crystal; system; theory; d_avg(Os–C) [Å]; minimum intermolecular O–H distance [Å]; minimum intermolecular C–H distance [Å]; shortest nonbonded H...H distance between molecules [Å]; minimum intermolecular Os–C distance [Å]
solid Os(C7H7O)(C5H5) (C7H7O has SMILES CC([O-])=C1C=CC=C1); molecular crystal, space group P21/c, 4 formula units per primitive cell, hypothetical packing copied from the Ru analogue; rev-vdW-DF2; 2.200; 2.34; 2.71; 2.19; 4.19